HSE06 gives La4Sn3 (space group I-43d) a bulk modulus of 49 GPa.

MACE-MPA-0 (machine-learned potential) predicts that Pd5NiGeSi2 (space group Amm2) has a bulk modulus of 158 GPa.

PET-OMAD-S (machine-learned potential) gives La2Pt2Au (space group P4/mbm) a bulk modulus of 88 GPa.

PBEsol predicts that Ta4ZnGaC2 (space group P-6m2) has a bulk modulus of 200 GPa.